Formula; Symmetry; System; Functional; Result
8H-zinc sulfide; -; Bi incorporated on the S sublattice (site 1 of 4), 1 out of 32; r²SCAN; "unit-cell parameter a 3.822 Å; c 25.14 Å; average distance from the dopant site to its 4 nearest neighbors 2.593 Å; volume change per atom 1.529 %"
La10Sn4O3; I4/mmm; Bi substituting for Sn (9-fold site), 1 in 8; r²SCAN; DOS near E_F (about ±0.4 eV) 0.851 states/eV per atom
Sc2CoIn; P4/mmm; (110) surface, 8.9 Å film; r²SCAN; "mean nearest-neighbour distance 2.771 Å; slab thickness d between the centres of the outermost atoms 7.089 Å; minimum atomic pair distance r_min 2.561 Å"
InPdCoHf; F-43m, no. 216; -; r²SCAN; "DOS near E_F (about ±0.4 eV) 0.331 states/eV per atom; highest spin moment of any atom 1.649 μ_B"